Calculated properties

At the HSE06-D3(BJ)//r²SCAN+rVV10 with a ωB97M-V cluster correction level, the etch step (*Si)3Si• + XeF2(g) → (*Si)3SiF + XeF(g) (the dangling bond taking F from XeF2) on Si(111) capped by a monolayer of F, one on each topmost Si (periodic surface cell, 1.15 nm² in area) (remark: not checked against measurements) shows a binding energy of the reactant on the surface before reaction (negative if bound) of -0.17 eV, an energy of the separated products relative to the separated reactants of -3.37 eV, a reaction energy from the separated reactants to the adsorbed products, before desorption of -3.49 eV and an energy of the desorbed gaseous product relative to its adsorbed state of 0.12 eV.